formula  space group  system  functional  remark  result
SiOF2 + F⁺ + 2e⁻ channel in the electron ionization of gas-phase SiF3O  -  -  B2GP-PLYP-D3(BJ)//ωB97X-D3(BJ)  not checked against measurements  thermodynamic energy threshold E_thr at 0 K 21.50 eV
SiGe (F-43m) with 6.25% of the Si atoms replaced by Tl (1.5×10²¹ cm⁻³)  -  ordered alloy, periodic dopants (q = 0, site sym. -43m), undoped r2SCAN cell  DFT (r2SCAN)  not checked against measurements  mean Tl nearest-neighbour bond length 2.577 angstrom; Tl off-center displacement 0.00 angstrom; mean NN distance d_NN of the replaced atom (undoped host) 2.402 angstrom
amorphous InGaZnO4 of low density (4.75 g/cm³)  -  In atom (bonded to 5 O; 3.74 Å from the defect) at interstitial H (charge -1; as H on metal; nearest metals Ga at 1.6 Å, Zn at 2.1 Å, Ga at 3.2 Å, Zn at 3.4 Å and In at 3.7 Å)  HSE06 on r2SCAN geometries  such values missed their lab check, which had only other elements; a learned potential made the glass; usually not the lowest form at this charge; the sign means little, as η is near 1  ¹¹⁵In nuclear quadrupole coupling constant (C_Q) 338 MHz
clean Si(001)-2×1, with its top layer of P  -  neutral Sn atom on Si's site, 2.36 nm² cell  r2SCAN+rVV10  -  Hirshfeld charge of the Sn atom (in the second atomic layer) 0.17 e; Hirshfeld charge of the Sn atom (in the third atomic layer (between the dimer rows)) 0.09 e; Hirshfeld charge of the Sn atom (in the fourth atomic layer (between the dimer rows)) 0.09 e; Hirshfeld charge of the Sn atom (in the fourth atomic layer (under a dimer row)) 0.07 e; Hirshfeld charge of the Sn atom (in the sixth atomic layer) 0.08 e; Hirshfeld charge of the Sn atom (in the ninth atomic layer) 0.08 e
amorphous Ga-Zn oxide (Ga:Zn = 1:5)  -  Zn atom (bonded to 4 O and 1 H; to 4 O without the defect; 1.96 Å from the defect) at interstitial H (charge -1; as H on metal; nearest metals Ga at 1.6 Å, Zn at 2.0 Å, Zn at 2.8 Å, Zn at 2.9 Å and Zn at 3.1 Å)  LAK on r2SCAN geometries  such values missed their lab check; a learned potential made the glass; usually not the lowest form at this charge; includes a lasting rearrangement of the glass  ⁶⁷Zn quadrupole coupling constant (C_Q) 20.2 MHz
Pt5CdP  P4/mmm  r2SCAN structure  DFT (r2SCAN)  -  mean Fermi velocity v_F 6.09 ×10⁵ m/s
Se on W's site in free-standing monolayer 2H-WSe2  -  -  hybrid DFT (HSE06)  such values missed their lab check  E(+/0) - E_VBM 0.20 eV; E_CBM - E(+/0) 1.88 eV; vacuum-referenced (+1/0) charge transition level -5.27 eV; E(0/−) - E_VBM 1.29 eV; E_CBM - E(0/−) 0.79 eV; vacuum-referenced (0/-1) charge transition level -4.18 eV
gas-phase ScI2 fragmenting into ScI and atomic iodine  -  -  ωB97M-V//ωB97X-D3(BJ)  not checked against measurements; a ground state's spin is unsure  bond dissociation energy (BDE) at 0 K 3.66 eV